{"compound": "ordered MgSn0.5Ge0.5O3", "space_group": "R3", "system": "(11-20) biaxial strain, ε = +1%", "method": "PBE", "electron effective mass [m0]": 0.31}